Computed values

Hartree-Fock gives a neutral selenium-on-tellurium antisite (SeTe) (site 6 of 6) in Sn₃Ge₄SeTe₆ in Cm, No. 8 (periodic cell with 42 atoms) a calculated width of the largest electronic gap close to E_F of 3.541 eV and a calculated energy separation between the highest filled and lowest empty states of 3.541 eV. HSE06 hybrid DFT gives MgNiP2O7 in C2 a calculated width of the largest electronic gap close to E_F of 5.407 eV, a calculated energy separation between the highest filled and lowest empty states of 5.407 eV and a highest spin moment of any atom of 1.775 μ_B.